Computed values

Q: What does DFT (LDA) give for ordered Mg0.25Cd0.5Zn0.25O in R3m?
A: The ΔH_f is -1.59 eV atom⁻¹.

Task: estimate the DFT-r2SCAN result for NaZnSeH in R-3m ((11-20) in-plane biaxial strain of +0.75%).
Answer: static relative permittivity 9.8

Task: estimate the r²SCAN+SOC result for Au2CrO2 in P-3m1 (remark: doubtful).
Answer: DOS within ~0.2 eV of E_F 0.366 states/eV per atom

Q: What does DFT-PBEsol give for ordered Sc0.5Ga0.5N in Pmc21 (keeping the ScAlN2 lattice)?
A: The calculated direct gap E_g,dir is 1.549 eV.